Calculated properties

At the PBE+D3(BJ) level, InGa3Te2Se2 (P3m1, #156) (-0.8% (0001) biaxial strain) shows a relative change in the (0001) interplanar spacing of 0.448 %.

At the DFT-PBE level, Sc4In3N7 (R-3m, #166) (-1% (0001) biaxial strain) shows a relative change in the (0001) interplanar spacing of 0.489 %.

According to DFT-PBE, hexagonal La2O2S (P-3m1, #164) (+1.5% (0001) biaxial strain) has a relative change in the (0001) interplanar spacing of -1.278 %.

According to DFT-PBE, ordered Ta0.4Nb0.6C (R-3m, #166) (-0.5% (0001) biaxial strain) has a relative change in the (0001) interplanar spacing of 0.370 %.

According to DFT-PBE, δ-MoN (P63mc) (-1.5% biaxial strain in the (0001) plane) has a relative change in the (0001) interplanar spacing of 0.898 %.

At the DFT-r2SCAN level, ordered Sn0.125Si0.875 (P3m1, #156) (+2% (0001) biaxial strain) shows a relative change in the (0001) interplanar spacing of -0.647 %.

According to DFT-PBEsol, Sc2In2GaN5 (R3m, #160) (-1% (0001) biaxial strain) has a relative change in the (0001) interplanar spacing of 0.511 %.

According to DFT-PBEsol, LiCaAlF6 (P-31c) (-1.5% biaxial strain in the (0001) plane) has a relative change in the (0001) interplanar spacing of 1.493 %.

According to DFT-r2SCAN, Hf2Zr2C3N (R-3m) (+0.5% biaxial strain in the (0001) plane) has a relative change in the (0001) interplanar spacing of -0.237 %.

At the DFT-PBEsol level, Ga5AlN6 (P3m1, #156) (-1% (0001) biaxial strain) shows a relative change in the (0001) interplanar spacing of 0.497 %.

At the rev-vdW-DF2 level, Pt3SeS5 (P3m1, #156) (+1.5% (0001) biaxial strain) shows a relative change in the (0001) interplanar spacing of -2.924 %.

According to DFT-PBEsol, ScBi2FeO6 (R3, #146) (+1% (0001) biaxial strain) (remark: not the ground state) has a relative change in the (0001) interplanar spacing of -0.808 %.